Simulation summary

| formula | symmetry | theory | result |
|---|---|---|---|
| FrMgVF6 | Imma | r2SCAN+U | theoretical least direct gap 1.97 eV; theoretical band gap with spin-orbit coupling 1.95 eV |
| V5NiRh4 | Pmmm | r²SCAN | states at the Fermi level 0.85 per eV per atom |
| tetragonal CsNaCdSe2 | I-4m2, tetragonal | r2SCAN+rVV10 | distance to the next valence band 0.09 eV |
| Pt12ZnSb3 | P4/mmm | r²SCAN | formation energy -0.22 eV/atom |
| orthorhombic SrPtZn2 | Pnma, orthorhombic | r²SCAN | interband ε2 (0.5 eV) 53; interband ε2 (0.75 eV) 36; interband ε2 (1 eV) 25; interband ε2 (1.25 eV) 27; interband ε2 (1.5 eV) 22; interband ε2 (2 eV) 16 |
| orthorhombic Rb2FeF5 | Pnma, orthorhombic | r2SCAN+U | bulk modulus 37 GPa |
| orthorhombic Ca2RhZn2 | Immm, orthorhombic | r²SCAN | volume 21.4 Å³/atom |
| tetragonal TiFeRh2 | P4/mmm, tetragonal | r²SCAN | mean Bader charge (Ti) 1.51 e; mean Bader charge (Fe) 0.44 e; mean Bader charge (Rh) -0.98 e |
| C8H8F4I2N2 | P21/c | r2SCAN+rVV10 | mean electron effective mass 9.10 m_e |
| orthorhombic Ca3Zn3In8 | Immm, orthorhombic | r²SCAN | mean Bader charge (Ca) 1.34 e; mean Bader charge (Zn) -0.19 e; mean Bader charge (In) -0.43 e |
| orthorhombic FeF2 | Pbcn, orthorhombic | r2SCAN+U | mean spins with what they induce (Fe) 4 μB |
| Zr2IrZn | Amm2 | r²SCAN | shear modulus 53.0 GPa; Young's modulus 142 GPa; Poisson ratio 0.34; density 9.80 g/cm³; hydrostatic bulk modulus 148 GPa; universal anisotropy index 1.8 |